Simulation summary

Q: What does DFT (r2SCAN) give for RbAc(HF2)2F2 (C2/c)?
A: The calculated VBM–CBM gap is 7.61 eV.

Q: What does DFT (r2SCAN) give for Tl2Mo9S11 (R-3)?
A: The total spin moment (SOC included) is 1.14 μB per formula unit.